{"formula": "Si dangling bond (backed by one Ge, one O and one Si) with P in place of the Si near the interface of HfO2/SiO2 on Si0.5Ge0.5(001) strained to Si", "case": "0.6 Å into the Si0.5Ge0.5 from interface 1, the upper (001) face of Si0.5Ge0.5 against SiO2", "xc": "DFT-HSE06", "remark": "one site in one model", "M_tot (spin) for charge state 0 [μB]": 0.00, "nearest-neighbour distance of the P atom (P–O), q = 0 [angstrom]": 1.661, "IAO charge on the phosphorus atom (q = 0) [e]": 0.36}
{"formula": "clean AlAs(110)", "case": "band of the C-C stretch of CH3 bonded to C (mixed with the rock of CH3 bonded to C; one mode per cell) at the reacting site after the step AsH2C(CH3)3(g) → AsHC(CH3)3* + H* (at two bonded surface atoms (bare Al and bare As)), 1.4 nm² cell", "xc": "DFT-PBEsol", "remark": "not checked against measurements; the product may have lower forms", "IR intensity per cell with the field normal to the surface [km/mol]": 1.2}
{"formula": "sulfur vacancy in free-standing single-layer 1T-PtS2", "xc": "rev-vdW-DF2", "favored charge state with the Fermi energy at the gap centre [e]": 0.00}
{"formula": "layer of atomic H on the Si-terminated NiSi2(111) surface", "case": "9.8 H atoms/nm²", "xc": "BEEF-vdW on rescaled rev-vdW-DF2 geometries", "remark": "the same calculation in rev-vdW-DF2 missed its lab check on pure metals", "mean adsorption energy per H atom (H taken from gaseous ½ H2, negative if exothermic) [eV]": -0.12}
{"formula": "one F atom replacing one O atom in amorphous In-Zn oxide (In:Zn atomic ratio 1:1)", "case": "at an O site originally bonded to Zn at 1.95 Å, In at 2.05 Å, In at 2.11 Å, Fermi level at the conduction band minimum, against ½F2 and ½O2", "xc": "HISS", "remark": "a learned potential made the glass; not checked against measurements; one site in one model", "formation energy in charge state +1 [eV]": -1.10}
{"formula": "9R metallic lithium", "sg": "R-3m, rhombohedral", "case": "averaged over orientations, single crystal with fully diffuse surfaces", "xc": "RPBE + a Boltzmann size-effect model", "thin-film resistivity at 295 K and 5 nm thickness [uOhm cm]": 18.8, "thin-film resistivity at 295 K and 10 nm thickness [uOhm cm]": 14.2, "thin-film resistivity at 295 K and 20 nm thickness [uOhm cm]": 11.8, "thin-film resistivity at 295 K and 50 nm thickness [uOhm cm]": 10.3}
{"formula": "one Ni atom on free-standing monolayer 1H-WSe2 with a vacancy of one W and three of its Se neighbours (cut from the upper face)", "case": "where it lands from above, in a periodic sheet of 77 atoms", "xc": "r²SCAN+rVV10", "E_HOMO vs. vacuum level on the side with the atom [eV]": -5.01, "absolute LUMO level on the vacuum scale, atom side [eV]": -4.42}
{"formula": "hydroxylated monoclinic HfO2(-111), with 2.3 terminal OH and 2.3 bridging OH per nm²", "case": "band of the rock of CH3 bonded to O (6 modes per cell) at the reacting site after the step O-H* + Hf(OMe)4 → O-Hf(OMe)3* + MeOH, 1.3 nm² cell", "xc": "r²SCAN+rVV10", "remark": "such values missed their lab check in r2SCAN+rVV10; the product may have lower forms", "lowest harmonic normal-mode frequency within the band [cm⁻¹]": 1176, "maximum harmonic wavenumber among the band's modes [cm⁻¹]": 1199}
{"formula": "gaseous La(NH2)", "case": "name: amidolanthanum", "xc": "ωB97M-V//ωB97X-D3(BJ)", "remark": "not a one-electron transition, so may not be a spectrum's first strong band", "energy of the optimised cation relative to the vertically ionised molecule [eV]": -0.03}
{"formula": "reaction Ru(dmbd)* → Ru* + dmbd* on Ru/Si-terminated CsCl-type RuSi(110)", "case": "dmbd: 2,3-dimethylbutadiene", "xc": "RPBE//rev-vdW-DF2", "remark": "this method puts whole depositions too far uphill", "reaction energy at infinite separation of the adsorbed species [eV]": 1.52}
{"formula": "reactant complex of the gas-phase reaction Hf(N(CH3)2)4 + Si(OH)(NH2)3 → Hf(OSi(NH2)3)(N(CH3)2)3 + HN(CH3)2", "case": "singlet; second reactant: a molecular model of a silanol on nitride; surface modeled: silicon nitride", "xc": "PBE0-D3(BJ)//ωB97X-D3(BJ)", "remark": "not checked against measurements", "relative enthalpy at 298 K (vs. separated reactants) [kJ/mol]": -63.7}
{"formula": "isolated neutral H–He atom pair", "case": "lowest electronic state found, spin-unrestricted", "xc": "scalar-relativistic r²SCAN", "S² expectation value at an internuclear distance of 0.05 Å": 0.75, "S² expectation value at an internuclear distance of 0.07 Å": 0.75, "S² expectation value at an internuclear distance of 0.1 Å": 0.75, "S² expectation value at an internuclear distance of 0.125 Å": 0.75, "S² expectation value at an internuclear distance of 0.15 Å": 0.75, "S² expectation value at an internuclear distance of 0.2 Å": 0.75}
{"formula": "gas-phase dissociative ionization e⁻ + ZnH(OtBu) → ZnH + OtBu⁺ (rearranged) + 2 e⁻", "xc": "PBE0-D3(BJ)//ωB97X-D3(BJ)", "remark": "not checked against measurements", "E_th (thermochemical, 0 K) [eV]": 9.52}
{"formula": "tetragonal-phase (P4mm) PbTiO3(001) with SrO-terminated SrRuO3(001) top and bottom contacts shorted together", "case": "17 cation planes thick, ending in TiO2, cubic perovskite SrRuO3 strained to fit the film, abrupt single-domain model, with Sn in place of all the outermost cations at its top interface", "xc": "LDA on r²SCAN+rVV10 geometries", "remark": "not checked against measurements; sensitive to spin; a band edge is near the Fermi level in r2SCAN+rVV10, so carriers may spill into the film; carriers spilled into the film in r2SCAN+rVV10, so barriers and fields reflect a pinned band edge, not the interface; such voltages were far off in lab checks, mostly with the wrong sign", "built-in voltage (Φ_Bn,top − Φ_Bn,bottom)/q at D = 0 [V]": -0.25}
{"formula": "cubic boron monoarsenide", "case": "substitutional selenium impurity at the arsenic site (SeAs), charge +1, no free-carrier scattering, 1e20 defects/cm³", "xc": "PBEsol (partly with r²SCAN force constants) + T-matrix and Boltzmann transport", "remark": "the same calculation in r2SCAN missed its lab check on dopants that give free carriers", "lattice thermal conductivity reduction at 300 K [%]": 40, "increase in thermal resistivity at 300 K [m K/kW]": 0.52}
{"formula": "sellaite (magnesium difluoride)", "case": "substitutional boron impurity at the magnesium site (BMg)", "xc": "DFT-HSE06", "remark": "the host's gap may be too narrow; this method missed its lab check", "ε(+/0) − E_v [eV]": 7.70, "donor ionization energy (+/0) [eV]": 1.77, "acceptor ionization energy (0/-) [eV]": 8.16, "E_c − ε(0/-) [eV]": 1.31}